Computed values

crystal  case  theory  isotropic ¹⁷O hyperfine coupling a [MHz]  axial ¹⁷O hyperfine coupling b (A∥ = a + 2b) [MHz]  quadrupole coupling eQVzz/h of ¹⁷O [MHz]  field-gradient asymmetry η  net spin on the atom (in its Voronoi cell) [electrons]  net s spin on the atom (in its PAW sphere) [electrons]
baddeleyite-type hafnium(IV) oxide  complex formed by F at the O position and In at the Hf position, charge +1, spin 1/2, on the O site with 3 Hf at a mean 2.08 Å, about C1 symmetry, nucleus: O with 2 Hf at 2.14 to 2.26 Å and 1 In at 2.20 Å, with the most spin  HSE  -47.2  -124  -14.1  0.17  0.837  0.012